{"compound": "Ba4SbBiO", "space_group": "I4mm, No. 107", "system": "Sb-site S, 1 out of 5", "method": "HSE06", "remark": "doubtful: it includes the strain energy of another functional's geometry", "substitutional energy [eV]": -0.41}
{"compound": "CaRh6As4", "space_group": "P-6m2", "system": "Bi substituting for As (9-fold site), 1 in 12", "method": "r2SCAN", "substitutional energy [eV]": 1.98}
{"compound": "HfSnS3Se", "space_group": "P-1, No. 2", "system": "Se-site Br, 1 out of 4", "method": "optB88-vdW", "substitutional energy [eV]": -0.27}
{"compound": "YAP (YAlO3)", "system": "Y-site Pb, 1 out of 8", "method": "PBEsol", "substitutional energy [eV]": 7.67}